Calculated properties

Crystal	Space group	Theory	Calculated band gap [eV]
AgInTe2O8	C2/m	r²SCAN	0.35